Computed values

Within HSE06, Cu₂HgSiTe₂Se₂ [C2] is found to have a p-type Fermi surface complexity factor calculated with the HSE06 hybrid functional of 1.3, a smallest principal hole effective mass (HSE06) of 0.17 mₑ, a HSE06-calculated hole mass mh along the highest-mass direction of 1.20 mₑ, a HSE06 minimum direct VB1–VB2 splitting near the VBM of 0.09 eV, an assured hole Fermi surface complexity factor (HSE06) of 1.3 and an assured hole DOS mass mdh calculated with the HSE06 hybrid functional of 0.38 mₑ.
Within HSE06, Ca(N₃)₂ [Fddd] is found to have a p-type Fermi surface complexity factor calculated with the HSE06 hybrid functional of 2.3, a smallest principal hole effective mass (HSE06) of 2.00 mₑ, a HSE06-calculated hole mass mh along the highest-mass direction of 41.9 mₑ, a HSE06 minimum direct VB1–VB2 splitting near the VBM of 0.00 eV, an assured hole Fermi surface complexity factor (HSE06) of 1.6 and an assured hole DOS mass mdh calculated with the HSE06 hybrid functional of 4.61 mₑ.
Within HSE06, ordered Ge₀.₀₆₂₅Si₀.₉₃₇₅ [P1] is found to have a p-type Fermi surface complexity factor calculated with the HSE06 hybrid functional of 3.0, a smallest principal hole effective mass (HSE06) of 0.35 mₑ, a HSE06-calculated hole mass mh along the highest-mass direction of 0.37 mₑ, a HSE06 minimum direct VB1–VB2 splitting near the VBM of 0.00 eV, an assured hole Fermi surface complexity factor (HSE06) of 3.0 and an assured hole DOS mass mdh calculated with the HSE06 hybrid functional of 0.76 mₑ.
CdZn₂Se₃ [Cc] was studied in HSE06, where its p-type Fermi surface complexity factor calculated with the HSE06 hybrid functional equals 1.6, its smallest principal hole effective mass (HSE06) equals 0.64 mₑ, its HSE06-calculated hole mass mh along the highest-mass direction equals 0.71 mₑ, its HSE06 minimum direct VB1–VB2 splitting near the VBM equals 0.01 eV, its assured hole Fermi surface complexity factor (HSE06) equals 1.6 and its assured hole DOS mass mdh calculated with the HSE06 hybrid functional equals 0.92 mₑ.
ordered In₀.₇₅Al₀.₂₅N [Cm] was studied in HSE06, where its p-type Fermi surface complexity factor calculated with the HSE06 hybrid functional equals 1.6, its smallest principal hole effective mass (HSE06) equals 0.45 mₑ, its HSE06-calculated hole mass mh along the highest-mass direction equals 2.70 mₑ, its HSE06 minimum direct VB1–VB2 splitting near the VBM equals 0.03 eV, its assured hole Fermi surface complexity factor (HSE06) equals 1.6 and its assured hole DOS mass mdh calculated with the HSE06 hybrid functional equals 1.32 mₑ.
Within HSE06, SrCu₂GeSe₄ [Ama2] is found to have a p-type Fermi surface complexity factor calculated with the HSE06 hybrid functional of 2.3, a smallest principal hole effective mass (HSE06) of 0.39 mₑ, a HSE06-calculated hole mass mh along the highest-mass direction of 3.05 mₑ, a HSE06 minimum direct VB1–VB2 splitting near the VBM of 0.11 eV, an assured hole Fermi surface complexity factor (HSE06) of 0.5 and an assured hole DOS mass mdh calculated with the HSE06 hybrid functional of 0.89 mₑ.
Within HSE06, CuMg₂AlSe₄ [I4̄2m] is found to have a p-type Fermi surface complexity factor calculated with the HSE06 hybrid functional of 0.8, a smallest principal hole effective mass (HSE06) of 1.41 mₑ, a HSE06-calculated hole mass mh along the highest-mass direction of 2.03 mₑ, a HSE06 minimum direct VB1–VB2 splitting near the VBM of 0.09 eV, an assured hole Fermi surface complexity factor (HSE06) of 0.8 and an assured hole DOS mass mdh calculated with the HSE06 hybrid functional of 1.47 mₑ.
SrPo [Fm-3m] was studied in HSE06, where its p-type Fermi surface complexity factor calculated with the HSE06 hybrid functional equals 1.6, its smallest principal hole effective mass (HSE06) equals 0.38 mₑ, its HSE06-calculated hole mass mh along the highest-mass direction equals 0.38 mₑ, its HSE06 minimum direct VB1–VB2 splitting near the VBM equals 0.00 eV, its assured hole Fermi surface complexity factor (HSE06) equals 1.6 and its assured hole DOS mass mdh calculated with the HSE06 hybrid functional equals 0.53 mₑ.
BaAg2SnS4 [I222] was studied in HSE06, where its p-type Fermi surface complexity factor calculated with the HSE06 hybrid functional equals 1.0, its smallest principal hole effective mass (HSE06) equals 0.37 mₑ, its HSE06-calculated hole mass mh along the highest-mass direction equals 0.79 mₑ, its HSE06 minimum direct VB1–VB2 splitting near the VBM equals 1.86 eV, its assured hole Fermi surface complexity factor (HSE06) equals 1.0 and its assured hole DOS mass mdh calculated with the HSE06 hybrid functional equals 0.47 mₑ.
TlTaSe₃ [Pnma] was studied in HSE06, where its p-type Fermi surface complexity factor calculated with the HSE06 hybrid functional equals 2.5, its smallest principal hole effective mass (HSE06) equals 0.84 mₑ, its HSE06-calculated hole mass mh along the highest-mass direction equals 3.29 mₑ, its HSE06 minimum direct VB1–VB2 splitting near the VBM equals 0.00 eV, its assured hole Fermi surface complexity factor (HSE06) equals 2.5 and its assured hole DOS mass mdh calculated with the HSE06 hybrid functional equals 2.40 mₑ.
Sc₂Ti₂O₇ [C2/m] was studied in HSE06, where its p-type Fermi surface complexity factor calculated with the HSE06 hybrid functional equals 4.6, its smallest principal hole effective mass (HSE06) equals 0.80 mₑ, its HSE06-calculated hole mass mh along the highest-mass direction equals 4.76 mₑ, its HSE06 minimum direct VB1–VB2 splitting near the VBM equals 0.16 eV, its assured hole Fermi surface complexity factor (HSE06) equals 1.4 and its assured hole DOS mass mdh calculated with the HSE06 hybrid functional equals 1.96 mₑ.
Pb₂P₂Se₆ [P2₁/c] was studied in HSE06, where its p-type Fermi surface complexity factor calculated with the HSE06 hybrid functional equals 4.8, its smallest principal hole effective mass (HSE06) equals 1.19 mₑ, its HSE06-calculated hole mass mh along the highest-mass direction equals 2.67 mₑ, its HSE06 minimum direct VB1–VB2 splitting near the VBM equals 0.03 eV, its assured hole Fermi surface complexity factor (HSE06) equals 2.9 and its assured hole DOS mass mdh calculated with the HSE06 hybrid functional equals 3.53 mₑ.
kesterite Ag₂ZnSiSe₄ was studied in HSE06, where its p-type Fermi surface complexity factor calculated with the HSE06 hybrid functional equals 2.1, its smallest principal hole effective mass (HSE06) equals 0.96 mₑ, its HSE06-calculated hole mass mh along the highest-mass direction equals 0.96 mₑ, its HSE06 minimum direct VB1–VB2 splitting near the VBM equals 0.13 eV, its assured hole Fermi surface complexity factor (HSE06) equals 1.5 and its assured hole DOS mass mdh calculated with the HSE06 hybrid functional equals 1.17 mₑ.
ordered Cu₂Cd₀.₅Zn₀.₅SnS₄ [P4̄2m] was studied in HSE06, where its p-type Fermi surface complexity factor calculated with the HSE06 hybrid functional equals 2.3, its smallest principal hole effective mass (HSE06) equals 0.85 mₑ, its HSE06-calculated hole mass mh along the highest-mass direction equals 0.93 mₑ, its HSE06 minimum direct VB1–VB2 splitting near the VBM equals 0.01 eV, its assured hole Fermi surface complexity factor (HSE06) equals 2.3 and its assured hole DOS mass mdh calculated with the HSE06 hybrid functional equals 1.55 mₑ.
zinc-blende GeSi [F-43m] was studied in HSE06, where its p-type Fermi surface complexity factor calculated with the HSE06 hybrid functional equals 2.2, its smallest principal hole effective mass (HSE06) equals 0.31 mₑ, its HSE06-calculated hole mass mh along the highest-mass direction equals 0.31 mₑ, its HSE06 minimum direct VB1–VB2 splitting near the VBM equals 0.00 eV, its assured hole Fermi surface complexity factor (HSE06) equals 2.2 and its assured hole DOS mass mdh calculated with the HSE06 hybrid functional equals 0.52 mₑ.
Within HSE06, Ag₂BeSnS₄ [I4̄] is found to have a p-type Fermi surface complexity factor calculated with the HSE06 hybrid functional of 1.9, a smallest principal hole effective mass (HSE06) of 0.99 mₑ, a HSE06-calculated hole mass mh along the highest-mass direction of 1.24 mₑ, a HSE06 minimum direct VB1–VB2 splitting near the VBM of 0.18 eV, an assured hole Fermi surface complexity factor (HSE06) of 1.6 and an assured hole DOS mass mdh calculated with the HSE06 hybrid functional of 1.46 mₑ.
ordered CdTe₀.₇₅Se₀.₂₅ [Pmm2] was studied in HSE06, where its p-type Fermi surface complexity factor calculated with the HSE06 hybrid functional equals 1.0, its smallest principal hole effective mass (HSE06) equals 0.28 mₑ, its HSE06-calculated hole mass mh along the highest-mass direction equals 1.00 mₑ, its HSE06 minimum direct VB1–VB2 splitting near the VBM equals 0.03 eV, its assured hole Fermi surface complexity factor (HSE06) equals 1.0 and its assured hole DOS mass mdh calculated with the HSE06 hybrid functional equals 0.48 mₑ.
Cu2ZnGeTe3Se [Cm] was studied in HSE06, where its p-type Fermi surface complexity factor calculated with the HSE06 hybrid functional equals 1.0, its smallest principal hole effective mass (HSE06) equals 0.20 mₑ, its HSE06-calculated hole mass mh along the highest-mass direction equals 1.03 mₑ, its HSE06 minimum direct VB1–VB2 splitting near the VBM equals 0.06 eV, its assured hole Fermi surface complexity factor (HSE06) equals 1.0 and its assured hole DOS mass mdh calculated with the HSE06 hybrid functional equals 0.36 mₑ.
In₂GeTe [I4̄2d] was studied in HSE06, where its p-type Fermi surface complexity factor calculated with the HSE06 hybrid functional equals 0.7, its smallest principal hole effective mass (HSE06) equals 0.37 mₑ, its HSE06-calculated hole mass mh along the highest-mass direction equals 0.43 mₑ, its HSE06 minimum direct VB1–VB2 splitting near the VBM equals 0.07 eV, its assured hole Fermi surface complexity factor (HSE06) equals 0.7 and its assured hole DOS mass mdh calculated with the HSE06 hybrid functional equals 0.29 mₑ.
Within HSE06, BaCuScS₃ [Cmcm] is found to have a p-type Fermi surface complexity factor calculated with the HSE06 hybrid functional of 1.1, a smallest principal hole effective mass (HSE06) of 0.40 mₑ, a HSE06-calculated hole mass mh along the highest-mass direction of 1.79 mₑ, a HSE06 minimum direct VB1–VB2 splitting near the VBM of 0.09 eV, an assured hole Fermi surface complexity factor (HSE06) of 1.1 and an assured hole DOS mass mdh calculated with the HSE06 hybrid functional of 0.81 mₑ.
zinc-blende MgTe was studied in HSE06, where its p-type Fermi surface complexity factor calculated with the HSE06 hybrid functional equals 2.0, its smallest principal hole effective mass (HSE06) equals 0.93 mₑ, its HSE06-calculated hole mass mh along the highest-mass direction equals 0.93 mₑ, its HSE06 minimum direct VB1–VB2 splitting near the VBM equals 0.00 eV, its assured hole Fermi surface complexity factor (HSE06) equals 2.0 and its assured hole DOS mass mdh calculated with the HSE06 hybrid functional equals 1.48 mₑ.
ordered CuIn₀.₇₅Al₀.₂₅Se₂ [P1] was studied in HSE06, where its p-type Fermi surface complexity factor calculated with the HSE06 hybrid functional equals 1.4, its smallest principal hole effective mass (HSE06) equals 0.70 mₑ, its HSE06-calculated hole mass mh along the highest-mass direction equals 0.84 mₑ, its HSE06 minimum direct VB1–VB2 splitting near the VBM equals 0.01 eV, its assured hole Fermi surface complexity factor (HSE06) equals 1.4 and its assured hole DOS mass mdh calculated with the HSE06 hybrid functional equals 0.98 mₑ.
Within HSE06, pyrite-type PtP₂ [Pa3̄] is found to have a p-type Fermi surface complexity factor calculated with the HSE06 hybrid functional of 13.9, a smallest principal hole effective mass (HSE06) of 0.23 mₑ, a HSE06-calculated hole mass mh along the highest-mass direction of 0.23 mₑ, a HSE06 minimum direct VB1–VB2 splitting near the VBM of 0.55 eV, an assured hole Fermi surface complexity factor (HSE06) of 13.9 and an assured hole DOS mass mdh calculated with the HSE06 hybrid functional of 1.31 mₑ.
chalcopyrite CdSnP₂ [I4̄2d] was studied in HSE06, where its p-type Fermi surface complexity factor calculated with the HSE06 hybrid functional equals 1.0, its smallest principal hole effective mass (HSE06) equals 0.34 mₑ, its HSE06-calculated hole mass mh along the highest-mass direction equals 0.51 mₑ, its HSE06 minimum direct VB1–VB2 splitting near the VBM equals 0.06 eV, its assured hole Fermi surface complexity factor (HSE06) equals 1.0 and its assured hole DOS mass mdh calculated with the HSE06 hybrid functional equals 0.43 mₑ.
Within HSE06, MgAgAs-type ScAuSn is found to have a p-type Fermi surface complexity factor calculated with the HSE06 hybrid functional of 2.3, a smallest principal hole effective mass (HSE06) of 0.47 mₑ, a HSE06-calculated hole mass mh along the highest-mass direction of 0.47 mₑ, a HSE06 minimum direct VB1–VB2 splitting near the VBM of 0.00 eV, an assured hole Fermi surface complexity factor (HSE06) of 2.3 and an assured hole DOS mass mdh calculated with the HSE06 hybrid functional of 0.81 mₑ.
CdAlSbTe [R3m] was studied in HSE06, where its p-type Fermi surface complexity factor calculated with the HSE06 hybrid functional equals 1.0, its smallest principal hole effective mass (HSE06) equals 0.25 mₑ, its HSE06-calculated hole mass mh along the highest-mass direction equals 1.01 mₑ, its HSE06 minimum direct VB1–VB2 splitting near the VBM equals 0.10 eV, its assured hole Fermi surface complexity factor (HSE06) equals 1.0 and its assured hole DOS mass mdh calculated with the HSE06 hybrid functional equals 0.34 mₑ.